Computed values

- PbCoHBP2O9 [P-1]: r²SCAN+U electron occupation of the 6s subshell per lead atom 1.9, VBM-referenced center of mass of the occupied Pb 6s partial DOS -5.57 eV, electron occupation of the 6p subshell per lead atom 0.8, VBM-referenced center of mass of the occupied Pb 6p partial DOS -4.04 eV, electron occupation of the 3d subshell per cobalt atom 7.2, VBM-referenced center of mass of the occupied Co 3d partial DOS -2.18 eV
- BaAuF4 [I4/mcm]: r2SCAN meta-GGA electron occupation of the 5p subshell per barium atom 5.9, VBM-referenced center of mass of the occupied Ba 5p partial DOS -10.81 eV, electron occupation of the 5d subshell per gold atom 9.1, VBM-referenced center of mass of the occupied Au 5d partial DOS -2.72 eV, electron occupation of the 2p subshell per fluorine atom 5.7, VBM-referenced center of mass of the occupied F 2p partial DOS -3.96 eV
- La8CoNiRu2 [P2/m]: r2SCAN meta-GGA electron occupation of the 3d subshell per nickel atom 8.9, Ni 3d-band center vs. EF (occupied states) -2.26 eV, electron occupation of the 4d subshell per ruthenium atom 7.4, Ru 4d-band center vs. EF (occupied states) -2.15 eV
- Ag2Zn5 [C2/m]: r2SCAN meta-GGA electron occupation of the 4d subshell per silver atom 9.8, Ag 4d-band center vs. EF (occupied states) -5.75 eV, electron occupation of the 3d subshell per zinc atom 10, Zn 3d-band center vs. EF (occupied states) -8.01 eV
- Pd8AuAs2 [C2/m]: r2SCAN meta-GGA electron occupation of the 4d subshell per palladium atom 9.3, Pd 4d-band center vs. EF (occupied states) -2.73 eV, electron occupation of the 5d subshell per gold atom 9.7, Au 5d-band center vs. EF (occupied states) -3.83 eV, electron occupation of the 4s subshell per arsenic atom 1.6, As 4s-band center vs. EF (occupied states) -12.43 eV
- TaAgAl [P21/m]: r2SCAN meta-GGA electron occupation of the 5d subshell per tantalum atom 4.1, Ta 5d-band center vs. EF (occupied states) -1.85 eV, electron occupation of the 4d subshell per silver atom 9.8, Ag 4d-band center vs. EF (occupied states) -5.26 eV, electron occupation of the 3p subshell per aluminum atom 2.4, Al 3p-band center vs. EF (occupied states) -3.20 eV
- SrSc2Pd3 [P4/mmm]: r2SCAN meta-GGA electron occupation of the 3d subshell per scandium atom 1.7, Sc 3d-band center vs. EF (occupied states) -2.44 eV, electron occupation of the 4d subshell per palladium atom 9.4, Pd 4d-band center vs. EF (occupied states) -3.37 eV
- Li4Pd3PtO8 [C2/m]: r2SCAN meta-GGA electron occupation of the 4d subshell per palladium atom 8.4, VBM-referenced center of mass of the occupied Pd 4d partial DOS -2.73 eV, electron occupation of the 5d subshell per platinum atom 7.7, VBM-referenced center of mass of the occupied Pt 5d partial DOS -3.85 eV, electron occupation of the 2p subshell per oxygen atom 5.0, VBM-referenced center of mass of the occupied O 2p partial DOS -3.76 eV
- CaAgBi [P63/mmc]: r²SCAN+rVV10 electron occupation of the 4d subshell per silver atom 9.9, Ag 4d-band center vs. EF (occupied states) -5.51 eV, electron occupation of the 6s subshell per bismuth atom 1.8, Bi 6s-band center vs. EF (occupied states) -11.57 eV, electron occupation of the 6p subshell per bismuth atom 4.6, Bi 6p-band center vs. EF (occupied states) -2.77 eV
- VRhIr2 [Cmcm]: r2SCAN meta-GGA electron occupation of the 3d subshell per vanadium atom 3.8, V 3d-band center vs. EF (occupied states) -2.43 eV, electron occupation of the 4d subshell per rhodium atom 8.2, Rh 4d-band center vs. EF (occupied states) -3.47 eV, electron occupation of the 5d subshell per iridium atom 7.8, Ir 5d-band center vs. EF (occupied states) -3.75 eV
- monoclinic bismuth iron molybdate: r²SCAN+U electron occupation of the 6s subshell per bismuth atom 1.8, VBM-referenced center of mass of the occupied Bi 6s partial DOS -7.83 eV, electron occupation of the 6p subshell per bismuth atom 1.2, VBM-referenced center of mass of the occupied Bi 6p partial DOS -3.75 eV, electron occupation of the 3d subshell per iron atom 5.7, VBM-referenced center of mass of the occupied Fe 3d partial DOS -5.35 eV
- Sr2CrRuO6 [C2/m]: r²SCAN+U electron occupation of the 3d subshell per chromium atom 4.1, VBM-referenced center of mass of the occupied Cr 3d partial DOS -2.83 eV, electron occupation of the 4d subshell per ruthenium atom 5.6, VBM-referenced center of mass of the occupied Ru 4d partial DOS -4.57 eV, electron occupation of the 2p subshell per oxygen atom 5.1, VBM-referenced center of mass of the occupied O 2p partial DOS -3.26 eV
- BaYAu2Sb2 [P-3m1]: r²SCAN+rVV10 electron occupation of the 5s subshell per antimony atom 1.7, Sb 5s-band center vs. EF (occupied states) -10.16 eV, electron occupation of the 5p subshell per antimony atom 4.2, Sb 5p-band center vs. EF (occupied states) -3.40 eV
- beta-tantalum metal [P42/mnm]: r2SCAN meta-GGA electron occupation of the 5d subshell per tantalum atom 4.0, Ta 5d-band center vs. EF (occupied states) -1.82 eV
- Sc6GaAs2Se3 [C2/m]: r2SCAN meta-GGA electron occupation of the 3d subshell per scandium atom 1.8, Sc 3d-band center vs. EF (occupied states) -2.87 eV, electron occupation of the 4s subshell per gallium atom 1.3, Ga 4s-band center vs. EF (occupied states) -6.26 eV, electron occupation of the 4p subshell per gallium atom 2.7, Ga 4p-band center vs. EF (occupied states) -1.45 eV
- Tl2CuHgBr6 [C2/m]: r²SCAN+U+rVV10 electron occupation of the 6s subshell per thallium atom 2.0, VBM-referenced center of mass of the occupied Tl 6s partial DOS -3.44 eV, electron occupation of the 6p subshell per thallium atom 0.8, electron occupation of the 3d subshell per copper atom 9.5, VBM-referenced center of mass of the occupied Cu 3d partial DOS -3.43 eV, electron occupation of the 5d subshell per mercury atom 9.9
- ordered Cs0.5K0.5BiO2 [C2]: r2SCAN meta-GGA electron occupation of the 6p subshell per bismuth atom 1.6, VBM-referenced center of mass of the occupied Bi 6p partial DOS -2.90 eV, electron occupation of the 2p subshell per oxygen atom 5.1, VBM-referenced center of mass of the occupied O 2p partial DOS -1.87 eV
- Zr3V2Ga6 [Pmmn]: r2SCAN meta-GGA electron occupation of the 4p subshell per gallium atom 2.2, Ga 4p-band center vs. EF (occupied states) -3.04 eV
- Au3SbTe [R3m]: r²SCAN+rVV10 electron occupation of the 5s subshell per tellurium atom 1.8, Te 5s-band center vs. EF (occupied states) -12.03 eV, electron occupation of the 5p subshell per tellurium atom 4.3, Te 5p-band center vs. EF (occupied states) -3.49 eV
- Ag4Ga3 [R-3]: r2SCAN meta-GGA electron occupation of the 4d subshell per silver atom 9.8, Ag 4d-band center vs. EF (occupied states) -5.45 eV, electron occupation of the 4s subshell per gallium atom 1.4, Ga 4s-band center vs. EF (occupied states) -6.30 eV, electron occupation of the 4p subshell per gallium atom 2.3, Ga 4p-band center vs. EF (occupied states) -3.71 eV
- La2ZnGe3 [Pmm2]: r2SCAN meta-GGA electron occupation of the 4s subshell per germanium atom 1.3, Ge 4s-band center vs. EF (occupied states) -9.06 eV, electron occupation of the 4p subshell per germanium atom 2.9, Ge 4p-band center vs. EF (occupied states) -3.19 eV
- Ca12As5N2 [C2/m]: r²SCAN+rVV10 electron occupation of the 4s subshell per arsenic atom 1.8, As 4s-band center vs. EF (occupied states) -10.79 eV, electron occupation of the 4p subshell per arsenic atom 5.0, As 4p-band center vs. EF (occupied states) -2.67 eV, electron occupation of the 2p subshell per nitrogen atom 4.9, N 2p-band center vs. EF (occupied states) -2.67 eV
- C10H10F2N2O4 [P21]: r²SCAN+rVV10 electron occupation of the 2p subshell per nitrogen atom 3.7, VBM-referenced center of mass of the occupied N 2p partial DOS -6.07 eV, electron occupation of the 2p subshell per fluorine atom 5.3, VBM-referenced center of mass of the occupied F 2p partial DOS -5.85 eV
- CoRuGa2 [P4/mmm]: r2SCAN meta-GGA electron occupation of the 3d subshell per cobalt atom 8.0, Co 3d-band center vs. EF (occupied states) -1.50 eV, electron occupation of the 4d subshell per ruthenium atom 7.6, Ru 4d-band center vs. EF (occupied states) -2.41 eV, electron occupation of the 4s subshell per gallium atom 1.0, Ga 4s-band center vs. EF (occupied states) -7.65 eV